Simulation summary

A V_Pt^{0} center (site 1 of 2) in TiPt3 in Cmmm (-0.5% biaxial (110) strain, 32-atom supercell, Pt-rich conditions) was studied in DFT (PBEsol), where its formation energy equals 2.1 eV.
A V_Ti^{0} center (6-fold site) in ordered Ba0.5Sr0.5TiO3 in P4mm (pure-element reservoirs, 40-atom supercell) was studied in DFT-LDA (remark: doubtful: it includes the strain energy of another functional's geometry), where its formation energy equals 15.2 eV.
Within DFT (PBE), a V_Ta^{0} center (site 2 of 2) in LiAgTa2O6 in R3 (pure-element reservoirs, 40-atom supercell) (remark: doubtful: it includes the strain energy of another functional's geometry) is found to have a formation energy of 13.6 eV.
A V_P^{0} center (site 1 of 3) in ordered In0.5Ga0.5P0.5As0.5 in P1 (pure-element reservoirs, 24-atom supercell) was studied in DFT (PBEsol) (remark: doubtful: it includes the strain energy of another functional's geometry), where its formation energy equals 2.3 eV.
Within AM05, a Si_C^{0} center (next to 3 Si and 1 W) in WSiC2 in P63mc (pure-element reservoirs, 32-atom supercell) (remark: doubtful: it includes the strain energy of another functional's geometry) is found to have a formation energy of 1.9 eV.
A V_Li^{0} center (next to 6 Cl) in ordered LiCl0.75Br0.25 in R-3m (pure-element reservoirs, 32-atom supercell) was studied in SevenNet-l3i5 (machine-learned potential), where its formation energy equals 3.5 eV.
A V_Zr^{0} center in ordered Zr0.5Hf0.5O2 in P-4m2 (pure-element reservoirs, 24-atom supercell) was studied in SevenNet-0+D3(BJ) (machine-learned potential), where its formation energy equals 15.8 eV.
A neutral S vacancy (next to 2 Sn and 1 V) in SnNbVS6 in Cm (27-atom cell, from the pure elements) was studied in r2SCAN+D3(BJ) (remark: doubtful: it includes the strain energy of another functional's geometry), where its formation energy equals 1.3 eV.
A V_O^{0} center (next to 1 O, 1 Pb and 2 Ti) in PbTi3O8 in Cmmm (pure-element reservoirs, 24-atom supercell) was studied in WC, where its formation energy equals 1.0 eV.
Within DFT (PBE), a V_Nb^{0} center in niobium diselenide (NbSe2) in P63/mmc (24-atom simulation cell, Nb-rich chemical potentials) (remark: doubtful: it includes the strain energy of another functional's geometry) is found to have a formation energy of 4.0 eV.
Within PET-OMAD-S (machine-learned potential), a V_S^{0} center in TaWSSe3 in P3m1 (pure-element reservoirs, 24-atom supercell) (remark: doubtful: it includes the strain energy of another functional's geometry) is found to have a formation energy of 3.3 eV.
Within r2SCAN meta-GGA, a V_Pt^{0} center in YPtGa3 in I-4m2 (pure-element reservoirs, 25-atom supercell) is found to have a formation energy of 2.0 eV.
A neutral Al vacancy (site 4 of 4) in InGaAl2N4 in Cm (32-atom cell, from the pure elements) was studied in DFT (PBEsol), where its formation energy equals 9.1 eV.
A V_O^{0} center (site 5 of 6) in ordered W0.75Mo0.25O3 in P4 (pure-element reservoirs, 32-atom supercell) was studied in DFT (PBEsol), where its formation energy equals 2.9 eV.
Within DFT-LDA, a neutral O vacancy (site 3 of 4) in Sn2GeSiO8 in Cmm2 (24-atom cell, from the pure elements) is found to have a formation energy of 4.5 eV.
Within SevenNet-l3i5 (machine-learned potential), a C_Si^{0} center in TaSiC2 in P3m1 (pure-element reservoirs, 36-atom supercell) is found to have a formation energy of 4.0 eV.
Within DFT-LDA, a neutral Ge vacancy in GeSb2Te4 in R3m (28-atom cell, from the pure elements) (remark: doubtful: it includes the strain energy of another functional's geometry) is found to have a formation energy of 1.4 eV.
Within SCAN, a H_i^{0} center in TiNiGe in Pnma (pure-element reservoirs, 24-atom supercell) (remark: doubtful: it includes the strain energy of another functional's geometry) is found to have a formation energy of 0.2 eV.
A V_Ga^{0} center in Li4Au2GaAs in R3m (pure-element reservoirs, 32-atom supercell) was studied in DFT (PBEsol), where its formation energy equals 1.5 eV.
A V_Ta^{0} center in TaNbN in P4/nmm (pure-element reservoirs, 24-atom supercell) was studied in DFT (PBE), where its formation energy equals 2.0 eV.
A V_S^{0} center in MoSTe in P-3m1 (+3% biaxial strain in the (0001) plane of the ordered structure, 24-atom supercell, referenced to the pure elements) was studied in MACE-MPA-0 (machine-learned potential) (remark: doubtful: it includes the strain energy of another functional's geometry), where its formation energy equals 2.8 eV.
Within MACE-MPA-0 (machine-learned potential), a neutral O interstitial in TaTi3Si4 in Pmmm (32-atom cell, from the pure elements) is found to have a formation energy of -1.0 eV.
Within PBE+D3, a V_Li^{0} center in lithium thiogallate (LiGaS2) in R3m (pure-element reservoirs, 28-atom supercell) (remark: doubtful: it includes the strain energy of another functional's geometry) is found to have a formation energy of 3.5 eV.
A Ge_Si^{0} center (site 1 of 7) in ordered Ge0.125Si0.875 in C2/m (32-atom simulation cell, Ge-rich chemical potentials) was studied in PET-OMat-S (machine-learned potential), where its formation energy equals 0.1 eV.
A V_N^{0} center (site 2 of 8) in ordered Ge2.5Si0.5N4 in Pm (pure-element reservoirs, 28-atom supercell) was studied in DFT (PBEsol), where its formation energy equals 3.5 eV.
A neutral N vacancy (site 8 of 8) in GeSi5N8 in Pm (28-atom cell, from the pure elements) was studied in DFT (PBEsol) (remark: doubtful), where its formation energy equals 5.6 eV.
Within DFT-LDA, an O_i^{0} center in ordered Ga0.5Al0.5P0.5As0.5 in Pmm2 (pure-element reservoirs, 32-atom supercell) (remark: doubtful: it includes the strain energy of another functional's geometry) is found to have a formation energy of -2.4 eV.
Within DFT (PBE), a V_Mg^{0} center (4-fold site) in magnesium gallate (MgGa2O4) in R3m (pure-element reservoirs, 28-atom supercell) (remark: doubtful: it includes the strain energy of another functional's geometry) is found to have a formation energy of 8.7 eV.
A N_i^{0} center in face-centered cubic aluminum (pure-element reservoirs, 27-atom supercell) was studied in r2SCAN meta-GGA, where its formation energy equals -0.9 eV.
A neutral La interstitial in BaMg4La in F-43m (24-atom cell, from the pure elements) was studied in DFT (PBE) (remark: doubtful: it includes the strain energy of another functional's geometry), where its formation energy equals 2.2 eV.
A V_Sn^{0} center in fluorite-type PtSn2 (24-atom simulation cell, Sn-rich chemical potentials) was studied in DFT (PBE) (remark: doubtful), where its formation energy equals 0.8 eV.
A V_O^{0} center in t-zirconium dioxide (24-atom simulation cell, O-rich chemical potentials) was studied in r2SCAN+rVV10, where its formation energy equals 6.4 eV.